DFT results

At the PBE+U level, Cd2BiVO6 (#36) shows a formation energy from the elements of -1.86 eV/atom.
At the PBE level, Fe3CoPt3Ni5 (Pmm2) (-1.5% biaxial strain in the (001) plane) shows a longest Fe bond length in the first coordination shell of 2.703 angstrom and a strain component in the direction normal to (001) of 1.712 %.
At the PET-OMat-S (machine-learned potential) level, TiNbAlC (#164) (-3% [0001] uniaxial strain) shows an E(ε) − E(0) of 9.996 meV atom⁻¹ and an applied uniaxial stress (σ > 0 for tension) of -7.200 GPa.
According to r²SCAN, La2FeAlO6 (C2/m) has a largest on-site spin moment of 4.104 Bohr magnetons.
According to PBEsol, ordered Sn0.5Ge2.5N4 (#6) (under biaxial strain of -1.2% in the (001) plane) has a CBM effective mass of 0.23 m0.
As measured, unstrained Al2Se3 (wurtzite, P63mc) has a band gap of 3.1 eV (298 K). According to WC, Al2Se3 (aluminium selenide) (#146) (+2.25% (0001) biaxial strain, out-of-plane dimension fixed) has a calculated smallest valence-to-conduction band gap at the same k-point of 0.834 eV.
According to PBE, GeHf2O6 (#5) has a CBM effective mass of 0.63 m0.
At the r²SCAN level, Heusler TiAlRu2 (#225) shows a lowest optical-branch frequency at the BZ center (negative for an imaginary mode) of 192.2 cm-1.
According to PBE+U, Cu2FCl (P4/mmm) (at 2 GPa) has a calculated band gap of 1.22 eV.
According to LDA, Y2Li2MgSn (P3m1) (on the lattice of Y2Ag2MgSn) has an electronic density of states near the Fermi level (within about 0.2 eV) of 0.885 states/eV per atom.
According to SCAN, a two-dimensional crystal of Hf2TiS3Se3 (ε_biax = +3% in plane) (remark: doubtful) has an IP of 6.25 eV.
At the PW91 level, TiIrO4 (Cmmm) shows a bulk modulus of 245 GPa.
At the AM05 level, VNbC (P3m1) shows an electronic density of states near the Fermi level (within about 0.2 eV) of 0.586 states/eV per atom and a mean Fermi speed of 2.384 10⁵ m/s.
According to TPSS, Au3Ag3Sn2 (Pm) (remark: doubtful: it includes the strain energy of another functional's geometry) has a formation energy from the elements of -0.08 eV/atom.
At the r2SCAN+rVV10 level, Al3PAs2 (#156) shows a hole conductivity effective mass (directional harmonic mean) of 0.299 m0, a polycrystalline shear modulus in the Voigt-Reuss-Hill approximation of 46.70 GPa, an E_VRH of 117.8 GPa, an elastic modulus C11 of 153.5 GPa and an elastic modulus C12 of 51.21 GPa.
At the LDA level, CrMn3Te4 (#12) shows a calculated band gap of 0.00 eV.